Calculated properties

Calculations on a neutral vacancy on the arsenic sublattice (site 3 of 3) in Ga$_7$As$_6$Sb [#44] (28-atom cell) with r²SCAN yield a calculated gap between filled and empty levels of 0.000 eV.
Calculations on a substitutional tantalum impurity at the niobium site in Al$_3$Ga$_3$Nb$_2$ [#115] (1 in 8) with HSEsol yield a calculated gap between filled and empty levels of 0.000 eV.
Calculations on a substitutional manganese impurity at the niobium site in NbAs$_2$ [#12] (1 in 16) with PBEsol0 yield a calculated gap between filled and empty levels of 0.000 eV, a net spin moment of the cell of 2 μB and a largest spin moment on one atom of 3.803 μB.
Calculations on a substitutional platinum impurity at the gallium site (3-fold site) in Ga$_3$Fe [#136] (8.33% Pt) with SCAN (remark: doubtful: the moment doesn't fit the electron count, so bands are partly filled on this k-mesh) yield a calculated gap between filled and empty levels of 0.000 eV.
Calculations on a substitutional tantalum impurity at the vanadium site (site 2 of 3) in V$_3$Ba$_2$O$_9$ [#4] (1 in 6) with HSE yield a calculated gap between filled and empty levels of 3.030 eV, a net spin moment of the cell of 2 μB and a largest spin moment on one atom of 0.780 μB.
Calculations on SnGa$_5$P$_2$As$_2$Sb$_2$ [#1] (close pair) with HSE yield a calculated gap between filled and empty levels of 0.000 eV.
With DFT-LDA, we obtain for Te substituting for P in Cu3PSe4 [Pmn21] (1 in 4) a calculated gap between filled and empty levels of 0.000 eV.
With HSE, we obtain for a substitutional calcium impurity at the barium site (8-fold site) in Zr$_2$Ba$_2$O$_5$ [#123] (1 in 8) (remark: doubtful: the k-points may have missed a band edge, or a crossing of bands) a calculated gap between filled and empty levels of 0.164 eV.
With HISS, we obtain for a substitutional iridium impurity at the titanium site in TiBaO$_3$ [#38] (1 in 6) a calculated gap between filled and empty levels of 2.294 eV, a net spin moment of the cell of 1 μB and a largest spin moment on one atom of 0.575 μB.
With HSE, we obtain for Sn substituting for Ga (site 4 of 7) in Ga7AlP2Sb6 [Cm] (1 in 21) a calculated gap between filled and empty levels of 0.000 eV.
Calculations on Te substituting for Ga in zinc-blende GaSb [F-43m] (1 in 16) with HSE yield a calculated gap between filled and empty levels of 0.000 eV.
With optB88-vdW, we obtain for Re substituting for Cu in chalcopyrite CuGaSe2 [I-42d] (1 in 8) a calculated gap between filled and empty levels of 0.000 eV.
With GGA-PBEsol, we obtain for MnLi$_2$F$_5$ [#15] a calculated gap between filled and empty levels of 1.164 eV.
Calculations on a substitutional rhenium impurity at the tantalum site in TaScSr$_2$O$_6$ [#12] (1 in 4) with DD-r2SCANH yield a calculated gap between filled and empty levels of 2.395 eV, a net spin moment of the cell of 2 μB and a largest spin moment on one atom of 1.104 μB.
Calculations on a substitutional hydrogen impurity at the oxygen site (site 2 of 3) in Mo$_2$Ag$_6$O$_7$F$_3$Cl [#156] (1 in 14) with HSE yield a calculated gap between filled and empty levels of 2.166 eV, a net spin moment of the cell of 1 μB and a largest spin moment on one atom of 0.482 μB.
Calculations on a substitutional silicon impurity at the arsenic site in CaBaAs$_2$ [#187] (1 in 16) with optB88-vdW yield a calculated gap between filled and empty levels of 0.000 eV.
Calculations on a neutral As vacancy (7-fold site) in Ba2Cd2As3 [C2/m] (42-atom cell) with GGA-PBEsol (remark: doubtful: the moment doesn't fit the electron count, so bands are partly filled on this k-mesh) yield a calculated gap between filled and empty levels of 0.000 eV.
Calculations on a substitutional bismuth impurity at the selenium site (site 2 of 4) in SiSe$_2$ [#14] (1 in 16) with HSE06+D3(BJ) yield a calculated gap between filled and empty levels of 0.961 eV, a net spin moment of the cell of 1 μB and a largest spin moment on one atom of 0.312 μB.
Calculations on a substitutional cadmium impurity at the indium site in Ga$_2$InN$_3$ [#31] (1 in 4) with GGA-PBEsol yield a calculated gap between filled and empty levels of 0.000 eV.
Calculations on In4Ga4Te7I [Imma] (far pair) with MS0 yield a calculated gap between filled and empty levels of 0.000 eV.
Calculations on a substitutional cobalt impurity at the phosphorus site in wurtzite-derived Mg$_2$PN$_3$ (12.5% Co) with GGA-PBEsol yield a calculated gap between filled and empty levels of 0.609 eV.
With HSE, we obtain for a neutral hafnium interstitial in Bi$_2$Ni$_2$HfMg [#43] (24-atom cell) (remark: doubtful: the moment doesn't fit the electron count, so bands are partly filled on this k-mesh) a calculated gap between filled and empty levels of 0.000 eV, a net spin moment of the cell of 1.25 μB and a largest spin moment on one atom of 0.492 μB.
With vdW-DF-cx, we obtain for ZnCdO$_2$ [#122] a calculated gap between filled and empty levels of 0.030 eV.
Calculations on P substituting for As (site 2 of 4) in Al3B3As4Sb2 [P3m1] (1 in 12) with r²SCAN yield a calculated gap between filled and empty levels of 0.000 eV.